Calculated properties

| Formula | Space group | System | Theory | Result |
|---|---|---|---|---|
| Cu3AgO4 | P-6m2 | - | r2SCAN meta-GGA | maximum local magnetic moment 0.96 Bohr magnetons; spontaneous magnetization 0.00 T; energy gain of the FM state over the most stable alternative spin configuration -12 meV per magnetic atom |
| IrMnSi2 | Fm-3m | compare: mixture | GGA-PBEsol | volume calculated with the PBEsol functional 11.78 Å^3/atom; energy of formation ΔEf (GGA-PBEsol) -0.535 eV per atom |
| ZnRh2Te | P4/nmm | (001) face | r2SCAN meta-GGA | work function 4.50 eV |
| SnGaScCaBaO3 | P4/nmm | - | r2SCAN meta-GGA | magnetic moment per atom 0.00 Bohr magnetons per atom |
| scheelite-type calcium molybdate | I4_1/a | - | HSE06 hybrid DFT | magnetic moment per atom 0.00 Bohr magnetons per atom |
| Al2Te2O9 | R-3c | - | a fit to the RPA's screening (on r2SCAN's bands) | range-separation parameter μ 1.47 Å⁻¹ |
| Ru7Ba8O24 | R-3m | - | r2SCAN meta-GGA | maximum local magnetic moment 1.33 Bohr magnetons; spontaneous magnetization 0.00 T; energy gain of the FM state over the most stable alternative spin configuration -81 meV per magnetic atom |
| Ta55Sb8Se10 | C2 | - | r2SCAN meta-GGA | magnetic moment per atom 0.00 Bohr magnetons per atom |
| PtPdSi2 | Pmn2_1 | - | r2SCAN meta-GGA | shear modulus 76 GPa; Young's modulus (Y) 199 GPa |
| Sn6NiDy2 | Fm-3m | - | r2SCAN meta-GGA | cell volume per atom 24.6 Å^3/atom |
| Sc5SiSe4 | I4/m | - | r2SCAN+rVV10 | elongation of the equilibrium morphology 1; flatness of the equilibrium crystal habit 1; mean surface energy of the equilibrium morphology 0.80 J/m²; formation energy of a 5 nm nanoparticle -1.548 eV per atom; degree of sphericity of the equilibrium crystal habit 0.84; area fraction of {001} facets in the Wulff shape 35 % |
| Pd2Os2Hf3 | I4/mmm | (001) face | r2SCAN meta-GGA | work function 4.80 eV |
| Ti4YSrBaKO12 | Amm2 | - | HSE06 hybrid DFT | computed band gap Eg 3.88 eV |
| Zr5BSb3 | P6_3/mcm | - | r2SCAN meta-GGA | ΔEf -0.89 eV per atom |
| Zn3Y2 | Cmcm | (170) face | r2SCAN meta-GGA | work function 3.60 eV |
| ordered Mg0.5Zn0.5O | P3m1 | - | HSE06 hybrid DFT | ΔEf -2.13 eV per atom |